According to HSE06 hybrid DFT, CdBaNaSb (space group P42/mmc, No. 131) has a calculated band gap of 0.00 eV.
At the GW (G₀W₀@r2SCAN) level, SnPb4Se5 (space group R-3m, No. 166) (at 4.5 GPa) (remark: doubtful: the gap is so narrow that the bands may be crossed or inverted) shows a calculated band gap of 0.07 eV.
According to HSE06 hybrid DFT, bcc elemental ruthenium has a calculated band gap of 0.00 eV. In experiments on Ru (phase not stated), the band gap is 0 eV (a metal, no gap).
According to SCAN, D022 Pd3Nb (+1.2% equibiaxial strain in (001)) has a calculated band gap of 0.00 eV.